{"formula": "Cu located at the Σ7 (321)[-111] symmetrical tilt grain boundary in body-centred cubic Mo", "case": "A = 0.93 nm² per solute", "xc": "RPBE", "remark": "the same calculation in r2SCAN missed its lab check", "solute segregation energy to the lowest-energy site from a substitutional site in bulk Mo (negative if bound) [eV]": -0.86}